When Al3TiC3 in P63/mmc (-1% isotropic strain within the (0001) plane) is calculated with MACE-MPA-0 (machine-learned potential), the E_strain is 3.413 meV atom⁻¹ and the average in-plane stress (tensile positive) is -5.070 GPa.
When ordered ZnS0.5Se0.5 in P-4m2 (+1% isotropic strain within the (001) plane) is calculated with Stillinger-Weber (force field), the E_strain is 1.335 meV atom⁻¹ and the average in-plane stress (tensile positive) is 0.995 GPa.
We ran SevenNet-0 (machine-learned potential) on ordered Ga0.5Al0.5N in P3m1 (uniaxial [1-100] strain of +2.4%) and found that its E_strain is 5.196 meV atom⁻¹ and its uniaxial stress σ (positive in tension) is 6.268 GPa.
When In3NP2 in Pm (-2.4% isotropic strain within the (001) plane) is calculated with PET-OMat-S (machine-learned potential), the E_strain is 12.43 meV atom⁻¹ and the average in-plane stress (tensile positive) is -3.759 GPa.
When SnPb4Se5 in R-3m (+0.5% isotropic strain within the (0001) plane) is calculated with DFT (PBEsol), the E_strain is 0.304 meV atom⁻¹ and the average in-plane stress (tensile positive) is 0.367 GPa.
When Mn2CoNiP2 in P21/m (+1.5% shear strain between [001] and [010]) is calculated with SevenNet-0 (machine-learned potential), the E_strain is 0.497 meV atom⁻¹ and the shear stress component is 0.938 GPa.
When PbGeO3 in Pm-3m (under uniaxial strain of +2% in the [001] direction, other dimensions fixed) is calculated with DFT (PBEsol), the E_strain is 3.590 meV atom⁻¹.
When a two-dimensional crystal of CoNbTe2 (biaxial in-plane strain ε = +2%) is calculated with DFT (PBEsol), the E_strain is 8.874 meV atom⁻¹ and the average in-plane stress (tensile positive) is 2.298 N/m.
When a two-dimensional crystal of TeI (biaxial in-plane strain ε = +0.75%) is calculated with PET-MAD-S 1.6 (machine-learned potential), the E_strain is 0.320 meV atom⁻¹ and the average in-plane stress (tensile positive) is 0.129 N/m.
We ran SevenNet-l3i5 (machine-learned potential) on ordered Ta1.5Nb0.5O5 in Pm ((010) in-plane biaxial strain of -3.6%, no out-of-plane cell relaxation) and found that its E_strain is 59.23 meV atom⁻¹ and its average in-plane stress (tensile positive) is -14.36 GPa.
When SnSi2Ge3 in Cc (+1.5% biaxial strain in the (001) plane, other dimensions held) is calculated with GFN1-xTB (tight binding), the E_strain is 5.870 meV atom⁻¹ and the average in-plane stress (tensile positive) is 2.466 GPa.
When Ti2SnBa3O9 in P4/mmm (-0.5% isotropic strain within the (100) plane) is calculated with rigid-ion Morse (force field), the E_strain is 0.519 meV atom⁻¹ and the average in-plane stress (tensile positive) is -1.268 GPa.
When ZnK4P2 in C2221 (+4.5% isotropic strain within the (001) plane) is calculated with DFT-LDA, the E_strain is 15.61 meV atom⁻¹ and the average in-plane stress (tensile positive) is 1.759 GPa.
When a two-dimensional crystal of ZrCl (biaxial in-plane strain ε = +1.6%) is calculated with DFT (PBEsol), the E_strain is 5.004 meV atom⁻¹ and the average in-plane stress (tensile positive) is 1.965 N/m.
We ran SevenNet-l3i5+D3(BJ) (machine-learned potential) on AlGa3InN5 in Cm (uniaxial [100] strain of +3%) and found that its E_strain is 9.271 meV atom⁻¹ and its uniaxial stress σ (positive in tension) is 8.245 GPa.
When ordered Sc0.8Al0.2N in R-3m (uniaxial [0001] strain of +1.2%) is calculated with DFT (PBEsol), the E_strain is 1.958 meV atom⁻¹ and the uniaxial stress σ (positive in tension) is 5.153 GPa.
When MoAl5 in P6322 (+1% uniaxial strain along [0001]) is calculated with PET-OMat-S (machine-learned potential), the E_strain is 1.120 meV atom⁻¹ and the uniaxial stress σ (positive in tension) is 2.434 GPa.
We ran DFT (PBEsol) on GaInPAs in Pm (+3% isotropic strain within the (100) plane) and found that its E_strain is 17.91 meV atom⁻¹ and its average in-plane stress (tensile positive) is 3.854 GPa.
We ran GFN1-xTB (tight binding) on Ti4CN3 in C2/m (uniaxial [100] strain of -0.8%) and found that its E_strain is 0.419 meV atom⁻¹ and its uniaxial stress σ (positive in tension) is -2.393 GPa.
When a sheet of C (+2% biaxial strain in its plane) is calculated with r2SCAN meta-GGA, the E_strain is 26.32 meV atom⁻¹ and the average in-plane stress (tensile positive) is 7.808 N/m.
When tetragonal TiBaO3 in P4mm ((100) in-plane biaxial strain of +1.5%, no out-of-plane cell relaxation) is calculated with DFT (PBEsol), the E_strain is 4.756 meV atom⁻¹ and the average in-plane stress (tensile positive) is 4.252 GPa.
We ran rigid-ion Morse (force field) on Ti2SrBaO6 in Amm2 ((001) in-plane biaxial strain of +3%, no out-of-plane cell relaxation) (remark: doubtful) and found that its E_strain is 25.80 meV atom⁻¹ and its average in-plane stress (tensile positive) is 10.30 GPa.
We ran DFT (PBE) on SnPSe3 in P21/c (uniaxial [100] strain of -3%) and found that its E_strain is 3.168 meV atom⁻¹ and its uniaxial stress σ (positive in tension) is -1.222 GPa.
We ran DFT-LDA on SnMoS2Se2 in P-6m2 (+1% biaxial strain in the (0001) plane) and found that its E_strain is 2.622 meV atom⁻¹ and its average in-plane stress (tensile positive) is 2.129 GPa.
When Sn3TiHfS5Se5 in P3m1 (-2.25% isotropic strain within the (0001) plane) is calculated with PBE0 (remark: doubtful: it includes the strain energy of another functional's geometry), the E_strain is 19.40 meV atom⁻¹.
When Mo3WS3Se5 in P3m1 (sheared by +3% between the [0001] and [1-100] axes) is calculated with PET-MAD-S 1.6+D3(BJ) (machine-learned potential), the E_strain is 0.480 meV atom⁻¹ and the shear stress component is 0.003 GPa.
When 10H-ZnS (+1.5% isotropic strain within the (10-10) plane) is calculated with Stillinger-Weber (force field), the E_strain is 2.524 meV atom⁻¹ and the average in-plane stress (tensile positive) is 1.346 GPa.
When Pb2ZrTiO6 in Pmm2 (-2.25% biaxial strain in the (001) plane, other dimensions held) is calculated with DFT (PBEsol), the E_strain is 14.59 meV atom⁻¹ and the average in-plane stress (tensile positive) is -7.924 GPa.
We ran SevenNet-l3i5 (machine-learned potential) on marcasite-type RuAs2 in Pnnm (+0.75% uniaxial strain along [010]) and found that its E_strain is 0.453 meV atom⁻¹ and its uniaxial stress σ (positive in tension) is 1.165 GPa.
We ran MACE-MPA-0 (machine-learned potential) on Sn2Fe3Mn3 in P-6m2 ((0001) in-plane biaxial strain of +3%, no out-of-plane cell relaxation) and found that its E_strain is 15.05 meV atom⁻¹ and its average in-plane stress (tensile positive) is 5.087 GPa.
We ran DFT (PBE) on W2TeO9 in Cmmm (uniaxial [100] strain of -1.2%) and found that its E_strain is 2.411 meV atom⁻¹ and its uniaxial stress σ (positive in tension) is -4.316 GPa.
When Ag in R-3m (+1.5% uniaxial strain along [1-100]) is calculated with DFT (PBEsol) (remark: doubtful), the E_strain is 1.391 meV atom⁻¹.